| formula | functional | hole barrier from KBiS<sub>2</sub> into CdSe [eV] | electron barrier from CdSe into KBiS<sub>2</sub> [eV] |
|---|---|---|---|
| KBiS<sub>2</sub>(11-20)/hexagonal CdSe(10-10) heterojunction | r²SCAN+rVV10 with HSE06 band edges | -0.378 | -0.143 |